orthorhombic PdPtFe2 (space group Cmmm), substitutional gold on the palladium site (Au_Pd), with 25% gold by PBEsol → a 5.368 Å, b lattice parameter 7.456 Å, c lattice constant 2.683 Å, average bond length at the dopant site (12 nearest neighbors) 2.687 Å, ΔV/V (per-atom volumes) 1.087 %
monoclinic Zn2MgO3 (space group Cm) by SevenNet-l3i5 (machine-learned potential) → formation energy -1.83 eV per atom
4H-SnS2 (space group P63mc), nanosheet, 1-layer by PBE+D3(BJ) → E_vac − E_CBM 5.17 eV; vs observed: SnS2 (P-3m1): electron affinity 4.24 eV
(10-10) trigonal Al3Cu surface (space group P-3m1), 4.8-Å-thick slab by PBE → workfunction 4.23 eV
monoclinic PtSnZr2S8 (space group C2/m) by PBEsol → effective mass of electrons 0.43 mₑ
(11-20) rhombohedral AgCo surface (space group R-3m), 4.1-Å-thick slab by WC → workfunction 4.14 eV
orthorhombic Al2LuLaO6 (space group Imm2) by MACE-MPA-0 (machine-learned potential) → average volume per atom 10.7 A^3/atom
In6AsSb5 (space group Cm) by r²SCAN → mean bond length at the In site for 4-fold coordination 2.809 Å
trigonal NiCo2Si6 (space group P-3m1), neutral missing nickel atom (v_Ni), 36 atoms/cell by LDA → DOS within ~0.4 eV of E_F 0.254 states/eV per atom
TiRuO4 (space group P-421m) by r²SCAN → calculated VBM–CBM gap 0.00 eV
Hf3O8 (space group Cmmm), (010) surface, 5.6 Å film by PBE → surface energy per unit area 0.70 J m-2
monoclinic Zr4HfCN4 (space group C2/m), neutral missing zirconium atom (v_Zr) (next to 6 N), 30 atoms/cell by LDA → DOS within ~0.4 eV of E_F 0.244 states/eV per atom